Simulation summary

Calculations on gallium-site antimony in Al7GaN8 (Cm) (an ordered alloy) with r2SCAN meta-GGA yield a distance between Sb and its nearest neighbor N in the -2 charge state of 2.16 angstrom and a Sb dopant offset from the lattice site at q = -2 of 0.42 angstrom.
Calculations on the gas-phase reaction WO3 → WO2 + O with a collision-limit estimate on ωB97M(2)//PBE0-D3(BJ) with Lindemann falloff (remark: not checked against measurements; the products need a change of spin) yield an upper bound on the rate constant as log10(k/s⁻¹), 300 °C, 100 Pa N2 of -40.3.
With PBEsol (partly with r2SCAN force constants) + T-matrix and Boltzmann transport, we obtain for Sb on B's site in BN (F-43m) (charge +1, 1 unpaired electron, no free-carrier scattering, 1e20 defects/cm³) (remark: the same calculation in r2SCAN missed its lab check on dopants that give free carriers; leaves out scattering by the defect's spin or reorientation; from a small supercell, whose images affect the defect strongly) a lattice thermal conductivity at 300 K with defect scattering from the mass difference only of 335 W m-1 K-1.
Calculations on gaseous EtCOMe (name: 2-butanone) with ωB97M-V//ωB97X-D3(BJ) yield an O(2p) character of the hole left by vertical ionisation of 69 %, a C(2p) character of the hole left by vertical ionisation of 25 % and a √⟨r²⟩ of the orbital emptied upon vertical ionization of 1.4 angstrom.